r²SCAN run on Ca4NiSn8 (Pmm2) finished: states at Fermi level with spin-orbit coupling = 0.50 per eV per atom
r²SCAN run on AlCoRuSi (Pmmm) finished: interband ε2 (3 eV) = 14, interband ε2 (5 eV) = 6.4
r²SCAN run on Sc3Pd3Zn2 (P63/mcm) finished: quadrupole coupling size (Pd) = 111 MHz, highest NQR line (Pd) = 33.2 MHz, field gradient Vzz (Zn) = 0.35 ×10²¹ V/m², field gradient's asymmetry (Zn) = 0.00, quadrupole coupling size (Zn) = 1.02 MHz, highest NQR line (Zn) = 0.307 MHz
r2SCAN+rVV10 shifted to the HSE06 gap run on Cl7Cs3Pa (Cm) finished: refractive index at 589 nm (at 10° from a) = 1.62, refractive index at 589 nm (nearly perpendicular to the ab plane) = 1.63, refractive index at 589 nm (along b) = 1.64
r²SCAN run on Sn3Y2Zn3 (Pmmm) finished: formation energy = -0.41 eV/atom
r2SCAN+rVV10 run on CsSmTe3Zn (Cmcm) finished: electron density of states mass = 0.96 m_e, effective density of conduction states at 300 K = 2.3e+19 per cm³, distance to the next conduction band = 0.20 eV, hole mass = 0.46 m_e, hole density of states mass = 0.78 m_e, effective density of valence states at 300 K = 1.7e+19 per cm³
HSE06 run on K2Na2P2S6 (C2/m) finished: calculated least direct gap = 4.36 eV, calculated band gap with spin-orbit coupling = 4.11 eV
r²SCAN run on NaS2Zr (R-3m) finished: nearest neighbours (Zr–S) = 2.62 Å, nearest neighbours (Na–S) = 2.82 Å